Q: What does r²SCAN+rVV10 give for a rhenium-for-magnesium substitution in ordered Mg0.75Cd0.25Te in P-43m (atomically ordered alloy) (remark: this charge state isn't settled)?
A: The Q_Bader(Re), q = +3 is 0.54 e, the Q_Bader(Re), q = +2 is 0.50 e, the Q_Bader(Re), q = +1 is 0.43 e, the Q_Bader(Re), q = 0 is 0.37 e and the Q_Bader(Re), q = -1 is 0.20 e.